Computed values

With DFT (r2SCAN), we obtain for melilite-type BeCa<sub>2</sub>Si<sub>2</sub>O<sub>7</sub> a calculated hydrostatic band-gap deformation potential (∂E<sub>g</sub>/∂ ln V) of -4.26 eV, a dE_g/dP of 36.5 meV per GPa and a calculated hydrostatic deformation potential of the lowest direct gap (dE_g^dir/dlnV) of -4.63 eV.